First-principles data

Formula; System; Method; Remark; Result
V_O near the Al2O3/GaAs(001) interface (Ga-terminated GaAs); 1.1 Å into the amorphous Al2O3 from interface 1, the upper cation-terminated (001) face of GaAs against Al2O3, total charge +1, reaction: H in the O vacancy → the vacancy + H on a nearby anion; r2SCAN; "one path at one site in one model; only H's modes are counted; not checked against measurements"; "zero-point vibrational energy (ZPVE) correction to the forward barrier height, with H -0.066 eV; zero-point energy contribution to the forward reaction barrier for deuterium -0.046 eV; ΔZPE‡_rev (H) -0.182 eV; zero-point vibrational energy correction to the reverse activation barrier, deuterium isotope -0.129 eV; zero-point energy correction to the reaction energy, with hydrogen 0.117 eV; ΔZPE of reaction for D 0.083 eV"
Nb(110) with 0.8 F per nm² on its terrace; etch step *NbF + *F → NbF2(g) (the Nb is an adatom, and takes F from the terrace), 1.23 nm² cell; RPBE//r²SCAN+rVV10; not checked against measurements; ΔE_rxn (to adsorbed products) -0.50 eV
OH-terminated amorphous SiO2 (4.1 OH nm⁻²); "reaction O-H* + HfCp(NMe2)3 → O-Hf(C5H5)(NMe2)2* + HNMe2 (HfCp(NMe2)3 = (cyclopentadienyl)tris(dimethylamido)hafnium) at a full inhibitor layer of pivalic acid (bound by tBuCOOH + OH* → C5H9O2* + H2O; 2.8 per nm²), 1.45 nm² periodic slab, gas held at 10 Pa"; transition-state theory on r²SCAN+rVV10; "not checked against measurements; a spectator ligand has slipped on or left its metal; one patch of a glass that a learned potential made; the slab has a lower form; with estimated vibrations"; "log10(net TOF / s⁻¹) at 150 °C, without competing reactions -13.7; log10(net TOF / s⁻¹) at 250 °C, without competing reactions -12.3; log10(net TOF / s⁻¹) at 350 °C, without competing reactions -11.3"
wet-etch step in which aqueous OH⁻ cleaves the Ge-H bond of the Ge cluster model Ge(GeH3)2F-H; microsolvated by 3 extra waters, 1 mol/L etchant, associative route; ωB97M-V/C-PCM//B3LYP-D4; "this method missed its lab check; rough, as its top isn't a saddle; ωB97M-V's barriers for Ge and SiGe are far above those from measured etch rates"; "overall free-energy barrier ΔG‡ (25 °C, largest climb from the reactants or any earlier minimum) 105.3 kJ/mol; log₁₀(k_TST/s⁻¹) per bond (25 °C, [etchant] = 1 M) -5.6"